{"compound": "non-crystalline In-Ga oxide of metal composition In:Ga = 2:1", "system": "In atom (bonded to 5 O and 1 H; to 6 O without the defect; 2.06 Å from the defect) at an O vacancy holding two H (charge 0; as two H on metals; the missing O was bonded to 1 In and 2 Ga; nearest metals Ga at 1.9 Å, Ga at 2.0 Å, In at 2.5 Å, In at 3.1 Å and In at 3.3 Å)", "method": "HSE06 on r²SCAN geometries", "remark": "such values missed their lab check, which had only other elements; a learned potential made the glass", "¹¹⁵In NMR quadrupolar coupling parameter C_Q [MHz]": 108}
{"compound": "amorphous oxide with a metal composition of In:Ga:Zn = 2:3:1", "system": "In atom (bonded to 5 O; to 6 O without the defect; 2.54 Å from the defect) at an O vacancy (charge +2; the missing O was bonded to 1 In, 2 Ga and 1 Zn; nearest metals Zn at 2.2 Å, Ga at 2.3 Å, Ga at 2.3 Å, In at 2.5 Å and Ga at 3.3 Å)", "method": "LAK on r²SCAN geometries", "remark": "such values missed their lab check, which had only other elements; a learned potential made the glass; includes a lasting rearrangement of the glass", "¹¹⁵In NMR quadrupolar coupling parameter C_Q [MHz]": 255}
{"compound": "non-crystalline In-Zn oxide of metal composition In:Zn = 2:1", "system": "In atom (bonded to 6 O; 3.04 Å from the defect) at interstitial H (charge -1; as a hydroxyl; nearest metals Zn at 2.4 Å, In at 2.5 Å, Zn at 2.8 Å, Zn at 2.8 Å and Zn at 2.9 Å)", "method": "LAK on r²SCAN geometries", "remark": "such values missed their lab check, which had only other elements; a learned potential made the glass; it may ionize in a larger cell; metals trap two of the electrons, and in HSE06 such forms are almost never as stable as charge +1; includes a lasting rearrangement of the glass", "¹¹⁵In NMR quadrupolar coupling parameter C_Q [MHz]": -217}
{"compound": "amorphous oxide with a metal composition of In:Ga:Zn = 3:2:1", "system": "In atom (bonded to 6 O; 2.61 Å from the defect) at interstitial H (charge -1; as a hydroxyl; nearest metals In at 2.5 Å, In at 2.6 Å, Ga at 2.6 Å, In at 2.6 Å and In at 2.8 Å)", "method": "HSE06 on r²SCAN geometries", "remark": "such values missed their lab check, which had only other elements; a learned potential made the glass; it may ionize in a larger cell; metals trap two of the electrons, and in HSE06 such forms are almost never as stable as charge +1", "¹¹⁵In NMR quadrupolar coupling parameter C_Q [MHz]": 303}
{"compound": "amorphous In-Zn oxide (In:Zn = 5:1)", "system": "In atom (bonded to 6 O; 3.62 Å from the defect) at an O vacancy with one H 2.1 Å away (charge -1; as H on metal; the missing O was bonded to 3 In; the metals nearest to the vacant site are In at 1.7 Å, In at 1.8 Å, In at 2.2 Å, In at 3.6 Å and In at 3.9 Å)", "method": "LAK on r²SCAN geometries", "remark": "such values missed their lab check, which had only other elements; a learned potential made the glass; the structure isn't a minimum in HSE06; metals trap two of the electrons, and in HSE06 such forms are almost never as stable as charge +1; the sign means little, as η is near 1", "¹¹⁵In NMR quadrupolar coupling parameter C_Q [MHz]": -216}
{"compound": "amorphous oxide with a metal composition of In:Ga:Zn = 3:1:1", "system": "In atom (bonded to 5 O at 2.11 to 2.22 Å), defect-free quenched configuration #8", "method": "HSE06 on r²SCAN geometries", "remark": "such values missed their lab check, which had only other elements; a learned potential made the glass; the sign means little, as η is near 1", "¹¹⁵In NMR quadrupolar coupling parameter C_Q [MHz]": -238}
{"compound": "amorphous oxide with a metal composition of In:Ga:Zn = 5:1:6", "system": "In atom (bonded to 5 O at 2.09 to 2.36 Å), defect-free quenched configuration #6", "method": "HSE06 on r²SCAN geometries", "remark": "such values missed their lab check, which had only other elements; a learned potential made the glass", "¹¹⁵In NMR quadrupolar coupling parameter C_Q [MHz]": -199}
{"compound": "amorphous oxide with a metal composition of In:Ga:Zn = 4:1:1", "system": "In atom (bonded to 6 O at 2.11 to 2.27 Å), defect-free quenched configuration #5", "method": "r2SCAN meta-GGA", "remark": "such values missed their lab check, which had only other elements; a learned potential made the glass; the sign means little, as η is near 1", "¹¹⁵In NMR quadrupolar coupling parameter C_Q [MHz]": 131, "asymmetry parameter η of the electric field gradient tensor": 0.94}